Calculated properties

Cu2Sn3 (P-3m1) / HSE06 hybrid DFT / theoretical VBM–CBM gap: 0.00 eV
Cd3ZnS3Te (Pm, #6), +1% biaxial strain in the (010) plane, other dimensions held / GLLB-SC / theoretical VBM–CBM gap: 1.49 eV
Na2CuAsS4 (I-42m, #121) / HISS / theoretical VBM–CBM gap: 2.70 eV
InGa5B2Sb8 (R3m, #160), -3% uniaxial strain along [11-20], other dimensions held / r2SCAN meta-GGA / theoretical VBM–CBM gap: 0.00 eV
Mg2CdHgZnS5 (Cm, #8) / rMS-RPBEl / theoretical VBM–CBM gap: 1.94 eV
zinc-blende BeS (F-43m, #216), -2% uniaxial strain along [110] / HSE12s / theoretical VBM–CBM gap: 3.92 eV [measured: unstrained BeS (F-43m): band gap 5.5 eV]
Hf2NiGa3 (R-3m) / HSE12s / theoretical VBM–CBM gap: 0.00 eV
MgCdS2 (P-4m2) / AM05 / theoretical VBM–CBM gap: 1.96 eV
AuAg2Zn (I4/mmm, #139) / HSEsol / theoretical VBM–CBM gap: 0.00 eV
HgBe3S2Se2 (Pmm2), +1.6% biaxial strain in the (001) plane, other dimensions held / HISS / theoretical VBM–CBM gap: 2.74 eV
Ta2Al3In (Fmmm, #69) / r2SCAN meta-GGA / theoretical VBM–CBM gap: 0.00 eV
NbBiO5 (P4/n) / r2SCAN+rVV10 / theoretical VBM–CBM gap: 0.74 eV